First-principles data

With r2SCAN, we obtain for Zr2Zn16In (space group R3m) (remark: metallic, and in good metals electrons carry most of the heat) a bulk over shear modulus of 1.63, a longitudinal sound speed of 4.99 km/s, a transverse sound speed of 2.90 km/s, a mean sound speed of 3.22 km/s, a Debye temperature of 387 K and a minimum lattice thermal conductivity of 0.98 W/(m K).